Simulation summary

ωB97M-V//PBE0-D3(BJ) run on gas-phase reaction Hf(NiPr2)4 → Hf(NHiPr)(NiPr2)3 + propene (remark: not checked against measurements) finished: activation enthalpy at 298 K (one step) = 272.9 kJ/mol, Gibbs energy of activation at 298 K and 1 bar (one step) = 276 kJ/mol, Gibbs energy of activation at 500 K and 1 bar (one step) = 278 kJ/mol, Gibbs energy of activation at 700 K and 1 bar (one step) = 280 kJ/mol